Crystal  Symmetry  Theory  Result
rhombohedral Ac2PbAt2  R-3m, rhombohedral  r2SCAN+rVV10  electron mass m* in the basal (ab) plane 0.28 m_0; electron mass parallel to the c-axis 9.8 m_0
monoclinic Rb3LaAc2Te6  C2/m, monoclinic  r2SCAN+rVV10  electron m* at 3° relative to the a–b plane normal 0.66 m_0; electron mass transverse to that direction 0.50 m_0
MgMnCl6  C2  r2SCAN+U+rVV10  m_e* (9° from [101]) 1.3 m_0; m_e* along b 3.6 m_0; m_e* (9° from [10−1]) 10 m_0
trigonal ordered Rb0.5K0.5ZnP  P-3m1, trigonal  r2SCAN+rVV10  electron mass m* in the basal (ab) plane 0.41 m_0; electron mass parallel to the c-axis 0.63 m_0
triclinic KLi4NbO5  P-1, triclinic  r2SCAN  m_e* (15° from [110]) 3.4 m_0; m_e* (23° from [1−1−1]) 7.6 m_0; m_e* (17° from [01−1]) 16 m_0
rhombohedral InGa2NpCl6  R3, rhombohedral  r2SCAN+rVV10  electron mass parallel to the c-axis 14 m_0
C15H12N2O2S  P21  r2SCAN+rVV10  electron effective mass along [100] 5.8 m_0; m_e* along b 11 m_0
triclinic C12H12N2O2S  P-1, triclinic  r2SCAN+rVV10  m_e* at 14° from a 2.2 m_0; m_e* (8° from [111]) 3.6 m_0; m_e* (15° from [01−1]) 26 m_0
monoclinic LiErP4O12  C2/c, monoclinic  r2SCAN  effective mass of conduction electrons along a direction inclined 11° to the reciprocal lattice vector a* 0.51 m_0; m_e* along b 0.52 m_0; electron effective mass at 11° from the c axis 0.57 m_0
KPdPaS3  Cmcm  r2SCAN  electron effective mass along [100] 3.5 m_0
orthorhombic Li2(OH)I  Pnma, orthorhombic  r2SCAN  m_e* along b 0.41 m_0; electron mass parallel to the c-axis 0.42 m_0; electron effective mass along [100] 0.46 m_0
tetragonal Hf3Pt4Bi2Sb2  I-42m, tetragonal  r2SCAN  electron mass m* in the basal (ab) plane 0.18 m_0; electron mass parallel to the c-axis 1.4 m_0
K3Sc(PO4)2  P-3  r2SCAN  electron mass m* in the basal (ab) plane 2.2 m_0; electron mass parallel to the c-axis 14 m_0
monoclinic PtP2S6  C2, monoclinic  r2SCAN+rVV10  m_e* at 2° from a 0.75 m_0; m_e* along b 1.1 m_0; electron m* at 2° relative to the a–b plane normal 1.5 m_0
tetragonal GaGeMoO6  P42nm, tetragonal  r2SCAN+U  electron mass m* in the basal (ab) plane 1.9 m_0; electron mass parallel to the c-axis 12 m_0
Ca4EuO(BO3)3  Cm  r2SCAN  electron mass parallel to the c-axis 15 m_0